Computed values

MgGaSn [I4mm] by DFT-r2SCAN => electric field gradient V$_{zz}$ at Mg 0.30 ×10²¹ V/m², EFG asymmetry parameter η at the Mg site 0.00, magnitude of C$_Q$(Mg) 1.42 MHz, position of the highest-frequency peak in the magnesium NQR spectrum 0.426 MHz, electric field gradient V$_{zz}$ at Ga -1.95 ×10²¹ V/m², EFG asymmetry parameter η at the Ga site 0.00
AgMn2Cl6 [P-31m] by DFT-HSE06 => largest magnitude of the magnetisation integrated over one Mn-centred atomic sphere 4.36 Bohr magnetons, largest magnitude of the magnetisation integrated over one Ag-centred atomic sphere 0.19 Bohr magnetons
VRu$_2$Zn [Fm$\bar{3}$m] by DFT-r2SCAN => average volume per atom 13.2 Å3/atom
YbPt2Si [Pnma] by DFT-r2SCAN => reflectance at a wavelength of 450 nm 47 %, reflectance at a wavelength of 550 nm 49 %, reflectance at a wavelength of 633 nm 50 %, reflectance at a wavelength of 650 nm 50 %
Cs3CaCe3S8 [R-3m] by r2SCAN+rVV10 => average volume per atom 31.6 Å3/atom
C$_{10}$H$_{14}$Cl$_2$CoN$_2$O$_2$ [P$\bar{1}$] by r2SCAN+rVV10 => energy offset ΔE to the next same-spin valence band 0.10 eV
Mn$_2$PdPt$_5$ [Pbam] by DFT-r2SCAN => average partial charge on manganese by Bader partitioning 1.10 e, average partial charge on palladium by Bader partitioning -0.13 e, average partial charge on platinum by Bader partitioning -0.42 e
ZrRuZn11 [C2/m] by DFT-r2SCAN => CIELAB lightness L* 79, CIE 1976 a* coordinate 1, color parameter b* 2, CIELAB chroma 3